Computed values

At the PBEsol ΔSCF on r2SCAN geometries level, the complex formed by Ti at the Si position and an O interstitial defect in 4H-SiC (4H polytype, charge -2, on the Si site with 4 C at 1.88 to 1.89 Å, atom: Ti with 1 O at 1.90 Å and 4 C at 2.06 to 2.11 Å, part of the defect) (remark: such values missed their lab check, which had only other elements) shows a Ti 2p core-level shift with respect to Ti_Si in the 0 charge state of -0.81 eV.

According to PBEsol ΔSCF on r2SCAN geometries, a Ti atom (bonded to 1 H at 2.04 Å, 3 N at 2.07 to 2.10 Å and 2 O at 2.16 to 2.38 Å; bonded to the added H; in the electrode's outer plane that the polarization points away from) at H on O's site (1.2 Å outside the electrode's outer plane that the polarization points away from) in a stack of orthorhombic Hf0.5Zr0.5O2 thin film between (111)-oriented TiN electrodes, with 5.6 additional oxygen atoms per square nanometer (remark: atoms' shifts narrowly missed their lab check; one small model of the interface; the oxide has a head-to-head domain wall) has a Ti 2p core-level shift (CLS) referenced to the same atom in the defect-free cell of -0.30 eV, a ΔEB^initial(Ti 2p) vs. the same atom without the defect of -0.33 eV and a screening part of the defect-induced Ti 2p core-level shift (same atom, with vs. without the defect) of 0.03 eV.